DFT results

When a (100) film of VO2 (about 11 Å thick, with S for the outermost O) is calculated with DFT-PBEsol, the WF is 5.82 eV. When the CaBGeP(1 0 0) surface (P4/nmm, no. 129) (slab thickness = 8.0 Å) is calculated with DFT-PBEsol, the WF is 3.73 eV. When the Au3Ag(0 1 0) surface (C2/m, no. 12) (slab thickness = 8.6 Å) is calculated with DFT-PBEsol, the WF is 4.89 eV. When a 2D slab of HfSbCl (P3m1, no. 156) (3-layer) is calculated with PBE+D3(BJ) (remark: doubtful), the WF is 3.90 eV. When the (11-20) surface of AlB2-type ZrB2 (P6/mmm) (7.9 Å film) is calculated with DFT-r2SCAN, the WF is 3.97 eV. In the lab, ZrB2 (P6/mmm) shows a work function of 3.6 eV (thermionic emission). We ran DFT (LDA) on the (100) surface of TiAl4 (C2/m) (10.8 Å film) and found that its WF is 4.59 eV. When the (110) surface of TiNbSi4 (F222) (8.3 Å film) is calculated with DFT-PBEsol, the WF is 4.21 eV. We ran DFT-PBEsol on the ZrTi3N4(0 1 0) surface (C2/m, no. 12) (slab thickness = 4.6 Å) and found that its WF is 3.14 eV. We ran DFT-PBEsol on a (10-10)-cut slab of ZnO (thickness of about 8 Å, with substitution of the outermost O by Te) and found that its WF is 3.53 eV. When the Ru2CoCuAl2(1 0 0) surface (Cmmm, no. 65) (slab thickness = 4.1 Å) is calculated with DFT-PBE, the WF is 4.55 eV. When the Th2CoN3(1 0 0) surface (Immm, no. 71) (slab thickness = 3.5 Å) is calculated with DFT-PBEsol, the WF is 2.69 eV. When the Co3Ru(0001) surface (P63/mmc, no. 194) (slab thickness = 8.0 Å) is calculated with DFT-PBEsol, the WF is 5.14 eV. When the C54 TiSi2(0 1 0) surface (Fddd, no. 70) (slab thickness = 10.2 Å) is calculated with DFT-PBE, the WF is 4.61 eV. When TiSi2 (Fddd) is measured, the work function is 4.1 eV. We ran DFT-PBE on a Cu-on-Sn substitution in a sheet of SnSb2Te4 (sublattice concentration 1/4) and found that its WF is 4.86 eV. We ran DFT-PBE on the (010) surface of V2HfTa2C5 (Immm) (6.6 Å film) and found that its WF is 3.33 eV. When the (010) surface of TaWO4 (Cmmm) (7.0 Å film) is calculated with DFT-r2SCAN, the WF is 5.27 eV.